First-principles data

Q: What does DFT (r2SCAN) give for Au2CdInSn [P-6m2]?
A: The DOS within ~0.4 eV of E_F is 0.331 states/eV per atom.

Q: What does HSE06@PBE give for a 2D sheet of BiSbTe3 [P2/m] (2 monolayers)?
A: The calculated E_g (direct) is 0.723 eV.

Q: What does rev-vdW-DF2 give for Ge at the Al position in Ga3AlN4 [P3m1] (on 1 of 4 sublattice sites) (remark: doubtful: it includes the strain energy of another functional's geometry)?
A: The substitutional energy is 4.37 eV.

Task: estimate the DFT-PBEsol result for In at the Cd position (site 6 of 8) in Cd8Se3Te5 [Pm] (6.25% In doping) (remark: doubtful).
Answer: total spin magnetic moment of the cell 0.243 μB and largest on-site spin moment 0.032 μB

Task: estimate the DFT-PBE result for neutral Ga on the Sn site in Ca2GaSn [Amm2] (28 atoms/cell).
Answer: DOS within ~0.4 eV of E_F 0.440 states/eV per atom

Task: estimate the PBE+D3(BJ) result for rhombohedral MoS2.
Answer: average electron effective mass 0.61 m_e
Experimentally, MoS2 (P63/mmc) has an electron mass of 0.85 m_e (approximate, electron-doped surface layer, density of order 1e13 cm-2, ARPES).

Task: estimate the DFT-PBEsol result for a neutral O vacancy (site 4 of 4) in Sn2GeSiO8 [Cmm2] (24-atom cell).
Answer: average outward relaxation of the first-neighbor shell around the defect -0.016 angstrom and greatest distance moved by any host atom 0.563 angstrom

Task: estimate the DFT (LDA) result for a neutral Hf vacancy in HfTiO4 [Pmc21] (24-atom cell, from the pure elements) (remark: doubtful: it includes the strain energy of another functional's geometry).
Answer: defect formation enthalpy ΔH_f 15.80 eV